Computed values

At the MACE-MPA-0 (machine-learned potential) level, BaMgO6WY in Cm shows a wavenumber of the lowest-lying optical phonon at the Brillouin zone centre (negative if imaginary) of 100.7 cm⁻¹.
At the PET-OMat-S (machine-learned potential) level, Sc2Co in I4/mcm shows a wavenumber of the lowest-lying optical phonon at the Brillouin zone centre (negative if imaginary) of 89.22 cm⁻¹.
At the HSE06 level, LuSe4Ta in P2/c shows a wavenumber of the lowest-lying optical phonon at the Brillouin zone centre (negative if imaginary) of 50.35 cm⁻¹.
According to SevenNet-l3i5 (machine-learned potential), LaMgSn in I4/mmm has a wavenumber of the lowest-lying optical phonon at the Brillouin zone centre (negative if imaginary) of 44.75 cm⁻¹.
At the r2SCAN level, BaPbSr2Te4 in P2/m shows a wavenumber of the lowest-lying optical phonon at the Brillouin zone centre (negative if imaginary) of 29.53 cm⁻¹, an average electronic part of the relative permittivity of 6.859 and an orientationally averaged refractive index in the long-wavelength limit of 2.619.
At the PBEsol level, Ag2AlLa2Si in P3m1 shows a wavenumber of the lowest-lying optical phonon at the Brillouin zone centre (negative if imaginary) of 75.92 cm⁻¹.
At the PBEsol level, Ni3Ti5 in P4/mmm shows a wavenumber of the lowest-lying optical phonon at the Brillouin zone centre (negative if imaginary) of 80.23 cm⁻¹.
At the optB88-vdW level, Ca2Pt3Rh in R-3m shows a wavenumber of the lowest-lying optical phonon at the Brillouin zone centre (negative if imaginary) of 61.45 cm⁻¹.
According to PBEsol, MgYPt4 in F-43m (on the lattice of MgYNi4) has a wavenumber of the lowest-lying optical phonon at the Brillouin zone centre (negative if imaginary) of -77.63 cm⁻¹.
At the HISS level, Au2Pt in P-3m1 shows a wavenumber of the lowest-lying optical phonon at the Brillouin zone centre (negative if imaginary) of 51.11 cm⁻¹.
At the SevenNet-l3i5 (machine-learned potential) level, AlBiO2S in P4mm shows a wavenumber of the lowest-lying optical phonon at the Brillouin zone centre (negative if imaginary) of 125.3 cm⁻¹.
According to HSE06, InMg6Sn in P4/mmm has a wavenumber of the lowest-lying optical phonon at the Brillouin zone centre (negative if imaginary) of 68.76 cm⁻¹.
According to HSE06, LaPd2Sb2Sr in P-3m1 has a wavenumber of the lowest-lying optical phonon at the Brillouin zone centre (negative if imaginary) of 52.50 cm⁻¹.
According to r²SCAN+D3(BJ), Al2Br6Ra in R3 has a wavenumber of the lowest-lying optical phonon at the Brillouin zone centre (negative if imaginary) of 17.63 cm⁻¹.
According to r2SCAN, Cu7Si in Fm-3m has a wavenumber of the lowest-lying optical phonon at the Brillouin zone centre (negative if imaginary) of 88.45 cm⁻¹.
According to PBEsol, Al3As6Ga4N in R3m has a wavenumber of the lowest-lying optical phonon at the Brillouin zone centre (negative if imaginary) of 31.00 cm⁻¹.
According to PBEsol, AlGaIn2Sb4 in I-4 has a wavenumber of the lowest-lying optical phonon at the Brillouin zone centre (negative if imaginary) of 43.15 cm⁻¹, a direction-averaged lattice contribution to the thermal conductivity at 300 K of 11.51 W/mK, a lattice thermal conductivity κ⊥ (normal to c) at 300 K of 11.89 W/mK, a phonon thermal conductivity along the c-axis at 300 K of 10.73 W/mK and a directionally averaged lattice thermal conductivity at 300 K without isotope scattering of 11.56 W/mK.
At the PBEsol level, NiRh2Zr in P4/mmm shows a wavenumber of the lowest-lying optical phonon at the Brillouin zone centre (negative if imaginary) of 156.5 cm⁻¹.
According to PBEsol+D3, zinc-blende HgSe in F-43m (-2% biaxial strain in the (110) plane) has a wavenumber of the lowest-lying optical phonon at the Brillouin zone centre (negative if imaginary) of 139.1 cm⁻¹.
At the PBEsol level, NbO4Y in P2/c (-2.4% uniaxial strain along [100]) shows a wavenumber of the lowest-lying optical phonon at the Brillouin zone centre (negative if imaginary) of 136.4 cm⁻¹.
According to MACE-MPA-0 (machine-learned potential), ordered Mg0.25Cd0.75Te in P3m1 (+1% uniaxial strain along [1-100]) has a wavenumber of the lowest-lying optical phonon at the Brillouin zone centre (negative if imaginary) of 23.58 cm⁻¹.
According to LDA, CuPd2V in P4/mmm has a wavenumber of the lowest-lying optical phonon at the Brillouin zone centre (negative if imaginary) of 112.9 cm⁻¹.
According to GFN1-xTB (tight binding), Al3AsP2 in I-4m2 has a wavenumber of the lowest-lying optical phonon at the Brillouin zone centre (negative if imaginary) of 81.66 cm⁻¹.
According to PBEsol, Cu2Mg6Pd in P-3m1 has a wavenumber of the lowest-lying optical phonon at the Brillouin zone centre (negative if imaginary) of 47.85 cm⁻¹, a phonon resistivity ρph perpendicular to c at T = 300 K of 5.873 μΩ-cm, a phonon resistivity ρph parallel to c at T = 300 K of 7.396 μΩ-cm, an e-ph coupling constant of 0.280 and a 300 K electron mean free path of 17.04 nm.